Computed values

Formula & System & Functional & Remark & Transition level above valence band of amorphous In2O3 (+6/+4) [eV] \\
\hline
C replacing O near the interface of an amorphous HfO$_{2}$ layer on amorphous In$_{2}$O$_{3}$ & 6.4 Å into the amorphous In2O3 from interface 1 & DFT-r2SCAN & one site in one model; one charge is only metastable; the glass itself may hold the carrier; includes a wider rearrangement of the stack; a lower state of another sort isn't counted; an unsure charge correction; the same calculation in HSE06 missed its lab check & 2.07 \\